First-principles data

[DFT-PBEsol] Hf2TiO6 (#12): G_Hill = 58.48 GPa, polycrystalline Young's modulus (Hill) = 154.9 GPa, max. Γ phonon freq. (computed cell) = 780.1 1/cm, energy of mixing ΔE_mix (reference states: HfO2 and TiO2, both in space group C2/m) = 10.54 meV per atom, Hill-averaged Poisson ratio = 0.325, longitudinal sound velocity vl (polycrystalline) = 5.723 km/s
[DFT-PBEsol] LuIn3O4F4 (#1): G_Hill = 38.98 GPa, polycrystalline Young's modulus (Hill) = 105.6 GPa, max. Γ phonon freq. (computed cell) = 615.4 1/cm, energy of mixing ΔE_mix (reference states: InOF and LuOF, both in space group P21/c) = 11.95 meV per atom, Hill-averaged Poisson ratio = 0.355, longitudinal sound velocity vl (polycrystalline) = 4.934 km/s
[PET-OMAD-S (machine-learned potential)] Ti3VC2Sn2 (#156): G_Hill = 84.25 GPa, polycrystalline Young's modulus (Hill) = 210.0 GPa, C11 = 244.9 GPa, C12 = 83.85 GPa, C13 = 86.78 GPa, C33 = 237.6 GPa
[DFT-PBEsol] Be4IrIn (F-43m): G_Hill = 110.0 GPa, polycrystalline Young's modulus (Hill) = 273.2 GPa, C11 = 328.8 GPa, C12 = 100.3 GPa, C44 = 107.2 GPa
[PET-OMat-S (machine-learned potential)] IrPtAg2Cu6 (#6): G_Hill = 52.79 GPa, polycrystalline Young's modulus (Hill) = 141.6 GPa, max. Γ phonon freq. (computed cell) = 238.2 1/cm, energy of mixing ΔE_mix (reference states: PtAgCu3 and IrAgCu3, both in space group R3m) = 11.09 meV per atom, Hill-averaged Poisson ratio = 0.341, longitudinal sound velocity vl (polycrystalline) = 4.302 km/s
[DFT-PBEsol] Al6N5P (#157): G_Hill = 96.29 GPa, polycrystalline Young's modulus (Hill) = 243.5 GPa, C11 = 312.4 GPa, C12 = 119.6 GPa, C13 = 92.01 GPa
[EAM (force field)] TiTa2W3 (#123): G_Hill = 100.9 GPa, polycrystalline Young's modulus (Hill) = 263.7 GPa, C11 = 332.0 GPa, C12 = 177.4 GPa, C13 = 174.8 GPa, C33 = 325.3 GPa
[PET-OMAD-S (machine-learned potential)] Ca2PtPd (#225): G_Hill = 18.47 GPa, polycrystalline Young's modulus (Hill) = 50.80 GPa, C11 = 76.66 GPa, C12 = 63.51 GPa, C44 = 35.71 GPa, Hill-averaged Poisson ratio = 0.375